Calculated properties

## Ag₃Au₅In in C2/m, monoclinic
DFT-r2SCAN results
formation energy: -0.07 eV/atom